When Fe at the Ge position in zincblende Ge<sub>0.5</sub>Si<sub>0.5</sub> (ordered structure, neutral charge state, defect concentration 1×10²⁰ cm⁻³) is calculated with r2SCAN + T-matrix and Boltzmann transport (remark: this method missed its lab check; the real, disordered material conducts heat much less well), the lattice thermal conductivity at 300 K (free paths limited by boundaries to 20 nm) is 9.20 W/(m K), the lattice thermal conductivity at 300 K (free paths limited by boundaries to 100 nm) is 22.6 W/(m K) and the lattice thermal conductivity at 300 K (free paths limited by boundaries to 1000 nm) is 48.5 W/(m K).

When Mn at the Al position in 2H-aluminum nitride (neutral defect with 4 unpaired electrons, concentration 1 × 10²⁰ cm⁻³) is calculated with r2SCAN + T-matrix and Boltzmann transport (remark: this method missed its lab check; leaves out scattering by the defect's spin or reorientation), the lattice thermal conductivity at 300 K (perpendicular to c) is 155 W/(m K) and the lattice thermal conductivity at 300 K (along c) is 157 W/(m K).